GaAl2BP4 (space group Pmm2, orthorhombic)
functional: HSE06
calculated band gap Eg: 1.69 eV

RbLiCd3O4 (space group Cm), -0.5% uniaxial strain along [010]
functional: HSE06
d_max from Li to its first coordination shell: 2.120 angstrom
mean ε_trans: 0.211 %

Ca2CoPt3 (space group R-3m, rhombohedral)
functional: HISS
remark: not the ground state
calculated band gap Eg: 0.00 eV

MgS2 (space group Pa-3, cubic), -1% biaxial strain in the (001) plane
functional: PBEsol
E_strain: 1.705 meV per atom
average of the two in-plane principal stresses (tension taken as positive): -1.447 GPa

Ni3PdTl8 (space group Pm-3m)
functional: HSE06
calculated band gap Eg: 0.00 eV

In3NAs2 (space group P3m1, trigonal)
functional: optB88-vdW
density of states within about 0.2 eV of the Fermi energy: 0.132 states/eV per atom

Ba2ZnAl7 (space group P-4m2, tetragonal)
functional: SevenNet-0 (machine-learned potential)
bulk modulus B0: 44 GPa

Rh2In3 (space group P-3m1, trigonal), at 16 GPa
functional: r2SCAN
remark: without LO-TO splitting
highest optical phonon frequency at Γ: 241 cm⁻¹

InBNAs (space group R3m, rhombohedral), +4.5% shear strain between [1-100] and [0001]
functional: HISS
remark: doubtful
calculated band gap Eg: 0.49 eV

WO2 (tungsten dioxide) (space group Fm-3m, cubic), +1% biaxial strain in the (001) plane
functional: LDA
density of states within about 0.2 eV of the Fermi energy: 1.309 states/eV per atom
Fermi-surface average of vF: 2.126 10⁵ m/s
E_strain: 0.752 meV per atom
average of the two in-plane principal stresses (tension taken as positive): 2.018 GPa

In2Al3N5 (space group I-4m2)
functional: PET-OMAD-S (machine-learned potential)
average lattice thermal conductivity at room temperature: 78.20 W/mK
lattice thermal conductivity perpendicular to the c axis at room temperature: 97.60 W/mK
Tr(κL)/3 at room temperature with zero isotopic mass variance: 78.73 W/mK

CsAlTe2 (space group Ama2)
functional: PBEsol
minimum optical phonon frequency ω_min at the Γ point (imaginary modes negative): 20.49 cm⁻¹
mean electronic dielectric constant ε∞: 4.504
static refractive index n(0) averaged over directions: 2.122